First-principles data

formula, space group, system, theory, remark, result
orthorhombic Sc3Ru2Cu, "Cmmm, No. 65", -, DFT (r2SCAN), -, electron-phonon coupling parameter 0.167; average distance an electron travels between collisions at 300 K 17.07 nm
orthorhombic Zr4AgAl3, "Pmmm, No. 47", -, DFT (r2SCAN), -, electron-phonon coupling parameter 0.529; average distance an electron travels between collisions at 300 K 3.507 nm
monoclinic Ru3Cu2Al5, "P2/m, No. 10", -, DFT (r2SCAN), -, electron-phonon coupling parameter 0.175; average distance an electron travels between collisions at 300 K 21.78 nm
cubic LiBa2NbO6, "Fm-3m, No. 225", -, DFT (r2SCAN), "doubtful: a missing or small moment may come from starting with too little spin, or none", electron-phonon coupling parameter 0.907; average distance an electron travels between collisions at 300 K 0.743 nm
ScZrAl4, F-43m, on the lattice of ScZrGa4, DFT (PBEsol), -, electron-phonon coupling parameter 0.104; average distance an electron travels between collisions at 300 K 15.99 nm
orthorhombic AgIn, "Pmma, No. 51", -, DFT (PBEsol), -, electron-phonon coupling parameter 0.475; average distance an electron travels between collisions at 300 K 10.44 nm
cubic NbMo2, "Fd-3m, No. 227", -, DFT (PBEsol), doubtful: two programs disagree under PBEsol, electron-phonon coupling parameter 2.734
cubic Zr6RhNi, "Pm-3, No. 200", using the Nb6RhNi cell parameters, DFT (PBEsol), -, electron-phonon coupling parameter 0.873; average distance an electron travels between collisions at 300 K 2.115 nm